First-principles data

Q: What does PET-OMat-S (machine-learned potential) give for V$_{6}$PtSi in No. 200 (-1.5% biaxial strain parallel to (001))?
A: The lowest zone-center optical phonon frequency (negative if imaginary) is 131.5 cm^-1.